First-principles data

LuGeNO2 (Imma) by TASK → harmonic mean of the directional hole effective masses 0.784 m₀